Simulation summary

Compound; Symmetry; System; Functional; Remark; Result; experimental value
HfWTiN3; Imm2; -; DFT (PBEsol); -; formation energy from the elements -1.35 eV per atom; -
SnGe; F-43m, no. 216; -; DFT (r2SCAN); -; V/N 28.6 Å^3/atom; -
VReS4; P-3m1, no. 164; -; optB86b-vdW; doubtful: it includes the strain energy of another functional's geometry; formation energy from the elements -0.74 eV per atom; -
Bi2TeSe; P3m1, no. 156; under biaxial strain of +1% in the (0001) plane; PBE+D3(BJ); -; V/N 31.5 Å^3/atom; -
MoVTa2P4; Pm, no. 6; -; DFT (PBE); -; formation energy from the elements -0.75 eV per atom; -
Nb2O5; Pmmn, no. 59; uniaxially strained by -2% along [001]; CHGNet 0.3.0 (machine-learned potential); without LO-TO splitting; ω_max(Γ) 821 cm^-1; unstrained Nb2O5 (H, P2/m): highest zone-centre phonon = 995 cm⁻¹ (298 K)
WSeTe; -; two-dimensional (2D) nanosheet; DFT (PBEsol); -; electron affinity χ 3.44 eV; -
Sc3BSn; Pm-3m, no. 221; keeping the Sc3BPb lattice; BLYP; without LO-TO splitting; ω_max(Γ) 442 cm^-1; -
Ni20Mn3As6; Fm-3m, no. 225; -; DFT (PBE); -; a-axis length 11.37 angstrom; -
CsCl-type RuSi; Pm-3m, no. 221; -; SCAN; -; V/N 12.2 Å^3/atom; -
GeSi5; P2/m, no. 10; P = 2 GPa; Tersoff (force field); -; V/N 20.0 Å^3/atom; -
Zr2TiPb3O9; Cmmm, no. 65; -; DFT (r2SCAN); -; formation energy from the elements -2.67 eV per atom; -
Pt5B4; P6_3/mmc, no. 194; -; DFT (PBEsol); -; formation energy from the elements -0.07 eV per atom; -
monoclinic NbAlO4; -; +1% strain along [001], no Poisson relaxation; DFT (PBEsol); doubtful; electron band mass 1.30 m_0; -
MoSSe; -; sheet, +1.6% uniaxial strain in its plane, at right angles to a shortest lattice vector; MS2; doubtful; ionization potential 6.19 eV; -
V3Fe8CdO16; Pmm2; -; DFT (r2SCAN); -; magnetic moment per atom 0.10 μB/atom; -